DFT results

1. Rb₄HfTe₄ [#121], (110) facet, 20.9 Å thick: HSE06 calculated band gap 2.97 eV